First-principles data

At the r2SCAN level, B2 OsHf shows a magnetic moment per atom of 0.0 μ_B/atom. At the r2SCAN+U+rVV10 level, Fe2Rb3Cl9 (space group P-3m1) shows a magnetic moment per atom of 0.0 μ_B/atom. According to r2SCAN+U, Fe3Li4O7 (space group C2/m) has a magnetic moment per atom of 0.9 μ_B/atom. At the PBE level, cubic Sb2O3 shows a magnetic moment per atom of 0.0 μ_B/atom. According to r2SCAN, Tl2SnTe5 (space group I4/mcm) has a magnetic moment per atom of 0.0 μ_B/atom. At the PBEsol level, gamma-MnO(OH) (space group P21/c) shows a magnetic moment per atom of 0.0 μ_B/atom. At the r2SCAN level, Cu3Rb2O4 (space group R-3m) (remark: the magnetic order is undecided) shows a magnetic moment per atom of 0.3 μ_B/atom. At the r2SCAN level, V2KO4 (space group Pmmn) (remark: the magnetic order is undecided) shows a magnetic moment per atom of 0.4 μ_B/atom.